Computed values

Crystal  Space group  Case  Functional  Remark  Result
hydroxylated m-HfO2(-111) (terminal OH: 2.3 nm⁻², bridging OH: 2.3 nm⁻²) with 3.1 nm⁻² Cl replacing OH  -  recoil ejection of HfCl2 from the surface, kick along the outward normal to the group HfCl2 as a whole with ligands that it shared with its neighbours, which has 5 Hf-O and 3 Cl-Hf bonds to the surface and whose Hf lies 1.83 Å below the highest atom, 1.31 nm² cell at 0 K, one trajectory after a recoil of 18.42 eV, the departing fragment being the kicked atoms with any ligands that hung on them, less any that have broken away  r2SCAN molecular dynamics  -  sum of the atomic-sphere magnetic moments of the departing fragment at 14.8 fs 0.00 μB; sum of the atomic-sphere magnetic moments of the departing fragment at 29.8 fs 0.00 μB; sum of the atomic-sphere magnetic moments of the departing fragment at 46.3 fs 0.00 μB; sum of the atomic-sphere magnetic moments of the departing fragment at 65.8 fs 0.00 μB; sum of the atomic-sphere magnetic moments of the departing fragment at 88.3 fs 0.00 μB; sum of the atomic-sphere magnetic moments of the departing fragment at 116.8 fs 0.00 μB
bulk NiO  Fm-3m  etch reaction NiO(s) + 2 HCl(g) + TMEDA(g) → NiCl2(TMEDA)(g) + H2O(g) (TMEDA = tetramethylethylenediamine)  RPBE//r2SCAN+rVV10  only r2SCAN+rVV10 has a lab check's verdict  overall reaction energy, normalised to the number of atoms removed -1.66 eV
InF3(01-12) surface  -  ligand transfer F* + SiCl3(CH3) → Cl* + SiFCl2(CH3), which hands Cl to a top In atom (originally bonded to 6 F), 1.17 nm² cell  ωB97M-V//r2SCAN+rVV10  not checked against measurements  energy of the most stable bound state found, relative to the separated reactants -1.43 eV; reaction energy from the most strongly bound state found to the separated products 0.59 eV
F-for-OH exchanged Si(111) (2.6 per nm²) starting from one OH on every top Si  -  1.15 nm² cell  r2SCAN+rVV10  this method missed its lab check on level shifts  valence-band maximum (VBM) of the upper half-slab on the absolute vacuum scale -4.98 eV; LUMO energy of the top half of the slab with respect to the vacuum level -3.87 eV
adsorbate-free Pt(111) surface  -  ordered monolayer of the phosphonic acid C12H11O3P (R-PO(OH)2 → RPO3H* + ½ H2, R = biphenyl-4-yl)  optB88-vdW on rev-vdW-DF2 geometries  this kind of calculation missed its lab check; at one density or more, includes a rearrangement of the surface  most stable coverage by energy per molecule (among 3.75, 4.28 and 5) 3.75 molecules/nm²
the reaction Al(C2H5)2* → Al(C2H5)* + C2H5* on Al/Cu-terminated θ-CuAl2(101)  -  -  harmonic transition-state theory on rev-vdW-DF2  this method missed its lab check on barriers  base-10 logarithm of the forward reaction rate constant in s⁻¹ at 200 °C 7.8; base-10 logarithm of the forward reaction rate constant in s⁻¹ at 300 °C 8.5; base-10 logarithm of the forward reaction rate constant in s⁻¹ at 400 °C 9.0; log10 of the reverse rate constant in s⁻¹ at 300 °C, per site at unit coverages 7.3
the reaction HCOOH* → HCOO* + H* on Ru(10-15) precovered with 1.8 PhEt per nm²  -  1.69 nm² cell, PhEt: ethylbenzene  r2SCAN+rVV10//rev-vdW-DF2  not checked against measurements; an adsorbed state may be short-lived  reaction energy E_rxn, non-interacting separate adsorbates -1.64 eV
SiHCl3* → SiHCl2* + Cl* on Si-terminated NbSi2(10-12) with 13.7 Si/nm² preadsorbed  -  1.53 nm² cell  RPBE//rev-vdW-DF2  not checked against measurements; the surface itself rearranges; the layer has a lower arrangement that the search missed  reaction energy E_rxn, non-interacting separate adsorbates -1.20 eV
amorphous In-Ga-Zn-O (In:Ga:Zn = 1:3:6)  -  Ga atom (bonded to 5 O; 3.61 Å from the defect) at an O vacancy holding two H (charge 0; as two H on metals; the missing O was bonded to 2 Ga and 1 Zn; nearest metals Ga at 1.8 Å, Ga at 1.9 Å, Zn at 2.5 Å, Ga at 2.6 Å and Zn at 3.2 Å)  DFT (r2SCAN)  such values missed their lab check; a learned potential made the glass  ⁷¹Ga C_Q -15.9 MHz; quadrupole asymmetry parameter η 0.57
H_i defect in amorphous Ga-Zn oxide, cation ratio Ga:Zn = 1:2  -  156-atom sample no. 3  DD-PBE0 + transition-state theory with r2SCAN prefactors  a learned potential made the glass; the activation energy is too high, to judge by measurements  log D (base 10, D in cm²/s) at 100 °C with EF pinned at the CBM and trapping in the -1 charge state -19.7; log D (base 10, D in cm²/s) at 200 °C with EF pinned at the CBM and trapping in the -1 charge state -15.8
oxygen dangling bond (two hafnium neighbors) with added hydrogen close to the interface of amorphous HfO2 on single-layer MoS2  -  1.2 Å into the amorphous HfO2 from interface 1  HISS  one site in one model; shallow levels aren't counted; a lower structure may be missing  charge state stable throughout the bandgap of single-layer MoS2 0.00 e
rutile SnO2  -  Cd-for-Sn substitution, charge 0, spin 1, about D2h symmetry  hybrid DFT (HSE06)  such values missed their lab check; not corrected for spin contamination; values under 150 MHz may be the supercell's  axial ZFS DSS from the spin-spin interaction alone -967 MHz; magnitude of the transverse zero-field splitting from dipolar spin-spin coupling alone 3 MHz